First-principles data

| Crystal | System | Functional | Remark | C–host nearest-neighbor distance [Å] | Number of nearest neighbors of C |
|---|---|---|---|---|---|
| one carbon atom introduced into the amorphous Al60Ti40 structure | lowest-energy site, averaged over cells | r2SCAN | a learned potential made the glass | 2.02 | 6 |